Simulation summary

We ran DFT-PBEsol on the (100) surface of NbNO (I41md) (7.8 Å film) and found that its electron affinity is 4.96 eV.